When NiMoP2 in P63/mmc is calculated with PBE, the lattice constant a is 3.348 Å and the lattice constant c is 11.18 Å.
We ran PBE on ordered Mg0.5Cd0.5Te in R3m and found that its formation energy is -0.7 eV per atom.
When a neutral Ni monovacancy (site 2 of 2) in Ni6GaSn in P-6m2 (supercell of 24 atoms) is calculated with PBE, the density of states within about 0.4 eV of the Fermi level is 0.884 states/eV per atom.
We ran PBE+D3(BJ) on the (10-10) surface of wurtzite BP in P63mc (5.5 Å film) and found that its calculated band gap is 0.9 eV. Experiment gives bulk BP (F-43m) a band gap of 2.0 eV (298 K).
We ran PBE on the (11-20) surface of InGaSb2 in P3m1 (9.1 Å film) and found that its ionization energy is 4.8 eV.
When C incorporated on the N sublattice (next to 6 Sc) in Sc5AlN6 in C2/m (1 in every 12 substituted) is calculated with SevenNet-0 (machine-learned potential), the substitution energy is 3.5 eV.
When the (010) surface of monoclinic ZrO2 in P21/c (7.9 Å film) is calculated with RPBE, the ionization energy is 3.3 eV.
When the (100) surface plane of YScAlN3 in C2/m (thickness t = 9.6 Å) is calculated with PET-OMat-S (machine-learned potential), the surface energy is 1.8 J/m².